Simulation summary

Nb (Im-3m, no. 229), pure shear stress on the (112) plane in the [-1-11] direction by r2SCAN meta-GGA (remark: the structure may change to another form before the highest stress) → smallest niobium–niobium separation at maximum stress between atoms that were neighbours at zero strain 2.72 Å, longest Nb–Nb bond length at peak stress (bonds as defined in the unstrained crystal) 3.62 Å